Calculated properties

ScGaO$_3$ (100) [C2/m, No. 12] | r²SCAN | IP: 6.7 eV
La$_7$YCu$_{16}$O$_{32}$ (100) [C2, No. 5] | r²SCAN | IP: 4.7 eV
Sr2ZnTeO6 [C2/m], (110) surface | r²SCAN | IP: 5.2 eV
Ba$_2$HfO$_4$ (001) [I4/mmm, No. 139] | r²SCAN | IP: 3.8 eV
Bi$_2$Se$_2$S (100) [Pnma, No. 62] | r2SCAN+rVV10 | IP: 5.6 eV
Hg$_4$TeSe$_3$ (100) [Pmn2$_1$, No. 31] | r²SCAN | IP: 5.2 eV
Zn$_3$V$_2$O$_8$ (130) [Cmce, No. 64] | r²SCAN | IP: 7.9 eV
AgRhS$_2$ (100) [P2$_1$/m, No. 11] | r²SCAN | IP: 5.5 eV
Lu$_{12}$Sb$_3$PO$_{28}$ (30-1) [C2/m, No. 12] | r²SCAN | IP: 5.9 eV
AgCdInS$_3$ (010) [Cm, No. 8] | r2SCAN+rVV10 | IP: 6.1 eV
CaZrO$_3$ (11-20) [R3c, No. 161] | r²SCAN | IP: 6.2 eV
CeNBr [P4/nmm], (001) surface | r2SCAN+rVV10 | IP: 6.6 eV